Computed values

formula & symmetry & theory & result \\
\hline
orthorhombic Al2 Ga1 Rh1 Sc3 Si2 & Amm2, No. 38 & DFT-r2SCAN & electrons per atom (filled shells, Sc 3d) 1.9; band centre from the Fermi level (filled shells, Sc 3d) -2.38 eV; electrons per atom (filled shells, Rh 4d) 8.4; band centre from the Fermi level (filled shells, Rh 4d) -3.18 eV; electrons per atom (filled shells, Ga 4s) 1.0; band centre from the Fermi level (filled shells, Ga 4s) -7.60 eV \\
Zr3Pd4Sb4 & I-42m & r²SCAN shifted to the HSE06 gap & computed onset above band gap 0.50 eV; onset of direct absorption at 10 per μm 1.73 eV; direct absorption at 589 nm 40 per μm; efficiency of an ideal solar cell 0.5 μm thick by direct absorption 18.6 % \\
monoclinic Y$_{2}$CrC$_{2}$ (yttrium chromium carbide) & C2/m, No. 12 & DFT-r2SCAN & mean Bader charge (Y) 1.68 e; mean Bader charge (Cr) 0.53 e; mean Bader charge (C) -1.95 e \\
β-Cu2P2O7 & C2/m & DFT-r2SCAN & electron density of states mass 13 m_e; effective density of conduction states at 300 K 1.1e+21 per cm³; distance to the next conduction band of its spin 0.00 eV; hole mass 6.5 m_e; hole density of states mass 11 m_e; effective density of valence states at 300 K 9.2e+20 per cm³ \\